Computed values

| Formula | Symmetry | Case | Functional | Remark | Result |
|---|---|---|---|---|---|
| W$_{3}$MoIr$_{2}$Cu$_{2}$ | Pm | ε$_{biax}$ = -3% in the (010) plane | r2SCAN meta-GGA | - | volume 14 Å³ per atom |
| wurtzite CuI | P63mc | +1.6% uniaxial strain along [0001] | MACE-MPA-0+D3(BJ) (machine-learned potential) | - | energy relative to the unstrained cell 1.127 meV/atom; uniaxial stress, positive in tension 0.853 GPa |
| rock-salt zirconium(III) nitride | Fm-3m | -1.6% axial strain in the [110] direction | rev-vdW-DF2 | - | density of states within about 0.2 eV of the Fermi level 0.327 states/eV per atom; mean Fermi velocity 10.20 10⁵ m/s; energy relative to the unstrained cell 3.138 meV/atom; uniaxial stress, positive in tension -5.394 GPa |
| WZ indium monophosphide | - | - | DFT (PBE) | - | lowest optical phonon at the zone centre (negative if imaginary) 52.26 cm⁻¹ |
| Ti6Co3Al7 | Pmm2 | at 10 GPa | WC | - | calculated band gap 0.0 eV |
| InGa$_{5}$N$_{6}$ | P31m | ε$_{biax}$ = -2% in the (10-10) plane | GFN1-xTB (tight binding) | - | energy relative to the unstrained cell 6.355 meV/atom; mean in-plane stress, positive in tension -3.848 GPa |
| TiPt$_{2}$S$_{2}$Se$_{4}$ | - | two-dimensional crystal, uniaxial Δa/a$_{0}$ = +2% at fixed transverse dimensions, with a the shortest lattice vector | DFT (PBEsol) | - | calculated smallest direct gap 0.823 eV |
| disodium metasilicate (Na$_{2}$SiO$_{3}$) | Cmc2$_{1}$ | - | SevenNet-l3i5 (machine-learned potential) | - | shear modulus (Hill average) 33.88 GPa; Young's modulus (Hill average) 86.10 GPa |
| AlB$_{3}$P$_{4}$ | Imm2 | - | PBE+D3(BJ) | - | lowest optical phonon at the zone centre (negative if imaginary) -205.8 cm⁻¹ |
| Cd3S2Te | P-3m1 | - | DFT-LDA | - | formation energy -0.5 eV per atom |
| Fe2MnPdNi4 | Pmmm | - | PET-OMat-S (machine-learned potential) | not the ground state | bulk modulus 158 GPa |
| In$_{2}$GaAlN$_{4}$ | Pc | biaxially strained by +1.6% in the (001) plane, cell otherwise fixed | PET-OMat-S+D3(BJ) (machine-learned potential) | - | energy relative to the unstrained cell 7.890 meV/atom; mean in-plane stress, positive in tension 5.762 GPa |
| Pb$_{2}$SSe | Amm2 | - | DFT-LDA | doubtful: it includes the strain energy of another functional's geometry | formation energy -0.5 eV per atom |
| Sn$_{9}$Si$_{7}$ | Cmm2 | ε$_{biax}$ = +0.8% in the (001) plane | MACE-MPA-0 (machine-learned potential) | - | volume 28 Å³ per atom |
| MnNbSi$_{2}$ | P2$_{1}$ | +0.8% axial strain in the [010] direction | MACE-MPA-0 (machine-learned potential) | - | volume 14 Å³ per atom |
| MgZn$_{5}$O$_{6}$ | C222 | +3% uniaxial deformation along [001], cell otherwise fixed | SevenNet-0 (machine-learned potential) | - | energy relative to the unstrained cell 5.105 meV/atom; uniaxial stress, positive in tension 4.391 GPa |
| Sc$_{2}$GaAlO$_{6}$ | P-6m2 | - | DFT-LDA | doubtful: it includes the strain energy of another functional's geometry | formation energy -3.5 eV per atom |
| AlBNP | P3m1 | ε$_{biax}$ = +1% in the (0001) plane | DFT-LDA | without LO-TO splitting | highest zone-center phonon 861 cm⁻¹ |
| NbWSi4 | Amm2 | - | r2SCAN meta-GGA | - | formation energy -0.1 eV per atom |
| L12 TaCo$_{3}$ | Pm-3m | ε$_{biax}$ = +3% in the (111) plane | DFT (PBE) | - | calculated band gap 0.0 eV |
| W$_{2}$Mo$_{3}$ | C2/m | +2% axial strain in the [001] direction | r2SCAN meta-GGA | - | density of states within about 0.2 eV of the Fermi level 0.504 states/eV per atom; energy relative to the unstrained cell 5.805 meV/atom; uniaxial stress, positive in tension 5.919 GPa |
| SnSi$_{3}$Ge$_{4}$ | Cm | - | PET-MAD-S 1.6 (machine-learned potential) | - | volume 23 Å³ per atom |
| MgSnZn$_{2}$O$_{4}$ | C2/m | - | PBE+D3(BJ) | - | electron effective mass 0.68 electron masses |
| V$_{4}$CN$_{3}$ | Pm-3m | under an applied pressure of 7.5 GPa | DFT (PBEsol) | - | lattice constant a 4.054 Å; density 6.424 g/cm³; mean distance to the nearest neighbour 2.027 Å; mean distance from the V site to its 6 nearest neighbours 2.027 Å |